With TASK, we obtain for a Ga vacancy near the interface of Al2O3 on As-terminated In0.5Ga0.5As(001) (8.4 Å into the In0.5Ga0.5As from interface 2, the lower As-terminated (001) face of In0.5Ga0.5As against Al2O3, at a site bonded to 4 As) (remark: one site in one model; the defect moves or rebonds away from this site; not converged with the cell's size; the same calculation in HSE06 missed its lab check) a +1/-3 trap level above the In$_{0.5}$Ga$_{0.5}$As valence band edge of 0.45 eV.